When CaWO4 (space group I41/a) (at 12 GPa) is calculated with HSE06, the theoretical E<sub>g</sub>^dir is 5.765 eV.

We ran LDA+SOC on KIF2 (space group P63/mmc) (-3% biaxial strain in the (10-10) plane) and found that its theoretical E<sub>g</sub>^dir is 0.984 eV.

We ran HSE06 on YSc<sub>2</sub>AlN<sub>4</sub> (space group Cmmm) and found that its theoretical E<sub>g</sub>^dir is 1.262 eV.

We ran r²SCAN+rVV10 on IrBr<sub>3</sub> (space group C2/m) and found that its theoretical E<sub>g</sub>^dir is 1.831 eV.